First-principles data

crystal; symmetry; system; method; remark; result; observed
ScInN2(110); P4/mmm; film 4.6 angstroms in thickness; PBEsol; -; surface energy 1.03 J/m2; -
In3PAsSb(100); Imm2; film 10.9 angstroms in thickness; HSE06; -; valence band maximum below the vacuum level 5.03 eV; -
FeNiZnSn; P4mm; (110) surface, 6.4 Å film; WC; -; electron work function 4.30 eV; -
PdNiGe2(010); Pmc21; film 18.0 angstroms in thickness; r²SCAN; -; electron work function 4.29 eV; -
In2Sc2Cd2O7N; R3m; two widely spaced dopants; r²SCAN; -; "computed max. energy gap near E_F 0.253 eV; computed energy separation between the highest filled and lowest empty states 0.000 eV"; -
Na2S(110); Fm-3m; film 15.8 angstroms in thickness; LDA; -; surface energy 0.48 J/m2; -
BaSrF2I2; Imma; -; LAK; doubtful; direction-averaged hole mass m_h (harmonic mean) 1.090 m_e; -
HfSSe; P3m1; neutral H interstitial, 27-atom cell, from the pure elements; PBE+D3(BJ); -; ΔE_f 0.80 eV; -
AlTaCSi(11-20); R3m; film 6.1 angstroms in thickness; PBEsol; -; electron work function 4.10 eV; -
InGaSeTe; R3m; two-dimensional structure, layer count 3; HSE06; doubtful; valence band maximum below the vacuum level 5.06 eV; -
W3MoS4Te4; P3m1; -; r²SCAN; -; computed energy separation between the highest filled and lowest empty states 0.015 eV; -
B3 AlAs; -; C_As center, sublattice concentration 1/16; PBEsol; -; "computed max. energy gap near E_F 1.145 eV; computed energy separation between the highest filled and lowest empty states 0.000 eV"; undoped AlAs (F-43m): band gap 2.16 eV (approximate)